DFT results

r2SCAN run on (210) Mg2Ir5SiB2 surface (No. 127), top layer MgIrSi (out of Mg2Ir3Si), then Mg and, on the other side, top layer MgIr2 (out of Mg2Ir3Si), then Mg finished: mean surface energy = 2.36 J/m², mean tensile surface stress averaged over directions = 2.2 N/m
r2SCAN run on Ni3Bi2S2 (C2/m), (001) surface, ending in NiS2 over Bi finished: tensile surface stress averaged over directions = 0.9 N/m
r2SCAN run on (010) CaIr2B2 surface (No. 70), top layer B, then CaIr2 finished: outer atoms move out from slab middle (B) = -0.26 Å
r2SCAN run on (100) NbRh surface (No. 123), top layer half a layer of Rh, then Nb finished: outer atoms move out from slab middle (Rh) = -0.21 Å